rev-vdW-DF2 on r²SCAN+rVV10 geometries gives the reaction Si-Si + HBr → Si-Br + H-Si of one molecule with one Si-Si bond in amorphous SiO_x network with stoichiometry x = 1.75 (represented by Si40O70) (3 typical bonds, averaged) (remark: the same calculation in r2SCAN+rVV10 missed its lab check on reaction energies; the glass is a bond-switching model; many such bonds gave no path) a product-state energy with the free molecule plus empty glass as the zero of energy (negative = more stable) of 1.33 eV.
BEEF-vdW on rev-vdW-DF2 geometries predicts that an ordered monolayer of the carboxylic acid C11H5F17O2 (R-COOH → RCOO* + ½ H2, R = 1H,1H,2H,2H-perfluorodecyl) on Co(0001) (clean surface) (remark: this kind of calculation missed its lab check) has a surface density that minimises the energy per adsorbed molecule (2.72, 3.17 and 3.81 compared) of 3.17 molecules/nm².
binary-encounter-Bethe (BEB) theory on G0W0 levels//ωB97X-D3(BJ) gives gaseous Sb(SiMe3)3 (name: tris(trimethylsilyl)antimony) (remark: not checked against measurements) a k_iz (Maxwellian, T_e = 2 eV) of 2.2e-15 m³/s, a k_iz (Maxwellian, T_e = 3 eV) of 1.4e-14 m³/s, a k_iz (Maxwellian, T_e = 5 eV) of 7.9e-14 m³/s and a k_iz (Maxwellian, T_e = 10 eV) of 3.7e-13 m³/s.
PBEsol ΔSCF on r²SCAN+rVV10 geometries gives a Cl atom (bonded to Al; accepting an H bond from O; Cl-Al 2.15 Å; one of 2 alike) of intact adsorbed Al2Cl6 on hydroxylated α-Al2O3 (0001) facet with bridge-bonded OH at a surface concentration of 15.3/nm² (adsorbed at an areal density of 0.73/nm²) (remark: not checked against measurements; partly dissociated, with a bond stretched by over 18%) a Cl 2p3/2 binding energy shift relative to Cl bonded to Al in gas-phase Al2Cl6 of -3.36 eV.